{"compound": "magnesium zinc tin oxide (MgZnSnO4)", "space_group": "Cm", "method": "PBEsol", "remark": "doubtful: two programs disagree under PBEsol", "mean atomic volume [A^3/atom]": 12.7}